{"formula": "ordered Zr0.25Ti0.75N", "sg": "Pm-3m", "xc": "PET-OMAD-S (machine-learned potential)", "modulus of rigidity (Hill average) [GPa]": 147.8, "isotropic Young's modulus in the Voigt–Reuss–Hill (VRH) scheme [GPa]": 370.7, "maximum zone-centre vibrational frequency of the computational cell [cm⁻¹]": 637.2, "ΔE_mix vs. Fm-3m TiN and Fm-3m ZrN [meV per atom]": 65.96, "Poisson's ratio (Voigt–Reuss–Hill average)": 0.254, "polycrystalline longitudinal elastic wave velocity vl [km/s]": 8.628}